Computed values

Crystal & Case & Theory & Remark & VBM at Γ relative to the vacuum level above [eV] & Share of the VBM partial charge density in layer 1 from the bottom [%] & Share of the VBM partial charge density in layer 2 from the bottom [%] & Vacuum-aligned CBM at fractional position 0.53 along Γ→K (top-side vacuum reference) [eV] & Layer 1 contribution to the CBM (layers counted from the bottom) [%] & Layer 2 contribution to the CBM (layers counted from the bottom) [%] \\
\hline
antiparallel bilayer of MoSe2 in AbA BaB stacking & stacking notation starts at the bottom, capitals mark anions & r2SCAN+rVV10 & not checked against measurements & -5.382 & 50 & 50 & -4.020 & 50 & 50 \\